Calculated properties

Compound; Space group; System; Theory; Result
AgAuSe2; #12; 197Au Mössbauer spectrum; DFT (r2SCAN); "nuclear quadrupole splitting of Au 2.11 mm/s; V_zz at the Au nucleus 19.4 ×10²¹ V/m²; η of the EFG at Au 0.41"
Ba2Ir2Ga5; #123; 193Ir Mössbauer spectrum; DFT (r2SCAN); "nuclear quadrupole splitting of Ir 1.70 mm/s; V_zz at the Ir nucleus 11.0 ×10²¹ V/m²; η of the EFG at Ir 0.00"
IrPt2Cu; #65; 193Ir Mössbauer spectrum; DFT (r2SCAN); "nuclear quadrupole splitting of Ir 1.03 mm/s; V_zz at the Ir nucleus 6.68 ×10²¹ V/m²; η of the EFG at Ir 0.14"
Y3IrAu2In3; #189; 193Ir Mössbauer spectrum; DFT (r2SCAN); "nuclear quadrupole splitting of Ir 2.51 mm/s; V_zz at the Ir nucleus 16.3 ×10²¹ V/m²; η of the EFG at Ir 0.00"
VFeIrGa; #216; 193Ir Mössbauer spectrum; DFT (r2SCAN); "nuclear quadrupole splitting of Ir -0.12 mm/s; V_zz at the Ir nucleus -0.80 ×10²¹ V/m²; η of the EFG at Ir 0.00"
Pt2IrO6; #12; 193Ir Mössbauer spectrum; r2SCAN+rVV10; "nuclear quadrupole splitting of Ir 5.43 mm/s; V_zz at the Ir nucleus 35.0 ×10²¹ V/m²; η of the EFG at Ir 0.20"
Ca2IrZnN; #123; 193Ir Mössbauer spectrum; DFT (r2SCAN); "nuclear quadrupole splitting of Ir -6.86 mm/s; V_zz at the Ir nucleus -44.5 ×10²¹ V/m²; η of the EFG at Ir 0.00"
Au2GeS3; Cmc21; 197Au Mössbauer spectrum; r2SCAN+rVV10; "nuclear quadrupole splitting of Au -4.70 mm/s; V_zz at the Au nucleus -43.4 ×10²¹ V/m²; η of the EFG at Au 0.36"
DyIrGe; #62; 193Ir Mössbauer spectrum; DFT (r2SCAN); "nuclear quadrupole splitting of Ir 2.42 mm/s; V_zz at the Ir nucleus 14.0 ×10²¹ V/m²; η of the EFG at Ir 0.89"
Pd8AuSi2; P1; 197Au Mössbauer spectrum; DFT (r2SCAN); "nuclear quadrupole splitting of Au 1.04 mm/s; V_zz at the Au nucleus 9.63 ×10²¹ V/m²; η of the EFG at Au 0.30"
HfZrAuZn; Amm2; 197Au Mössbauer spectrum; DFT (r2SCAN); "nuclear quadrupole splitting of Au 4.03 mm/s; V_zz at the Au nucleus 38.0 ×10²¹ V/m²; η of the EFG at Au 0.06"
AuInSb2; #10; 197Au Mössbauer spectrum; r2SCAN+rVV10; "nuclear quadrupole splitting of Au 2.65 mm/s; V_zz at the Au nucleus 24.2 ×10²¹ V/m²; η of the EFG at Au 0.44"
IrAuZn2; #65; 193Ir Mössbauer spectrum; DFT (r2SCAN); "nuclear quadrupole splitting of Ir 2.73 mm/s; V_zz at the Ir nucleus 16.7 ×10²¹ V/m²; η of the EFG at Ir 0.63"
AuF5; C2/c; 197Au Mössbauer spectrum; r2SCAN+rVV10; "nuclear quadrupole splitting of Au 1.34 mm/s; V_zz at the Au nucleus 12.6 ×10²¹ V/m²; η of the EFG at Au 0.18"
Y2Ni4IrAs3; P-4m2; 193Ir Mössbauer spectrum; DFT (r2SCAN); "nuclear quadrupole splitting of Ir -1.63 mm/s; V_zz at the Ir nucleus -10.6 ×10²¹ V/m²; η of the EFG at Ir 0.00"
SrScAu2Ga2; #164; 197Au Mössbauer spectrum; DFT (r2SCAN); "nuclear quadrupole splitting of Au 3.15 mm/s; V_zz at the Au nucleus 29.7 ×10²¹ V/m²; η of the EFG at Au 0.00"